First-principles data

near-interface N vacancy in Al2O3/Al0.25Ga0.75N(0001), interface 2: N-polar Al0.25Ga0.75N(000-1) against Al2O3, site 6.1 Å into Al0.25Ga0.75N with 4 Ga neighbours
functional: HSE06
remark: one site in one model; a metastable level; this method missed its lab check
Fermi level position above the Al0.25Ga0.75N VBM where the stable charge state changes between +2 and +1: 0.98 eV
thermodynamic transition level (+2/+1), energy below the conduction band edge of Al0.25Ga0.75N: 2.74 eV
(+2/+1) charge transition level above the VBM of amorphous Al2O3: 2.03 eV
CTL (+2/+1) depth below the a-Al2O3 CBM: 3.41 eV
Fermi level position above the Al0.25Ga0.75N VBM where the stable charge state changes between +1 and 0: 3.40 eV
thermodynamic transition level (+1/0), energy below the conduction band edge of Al0.25Ga0.75N: 0.31 eV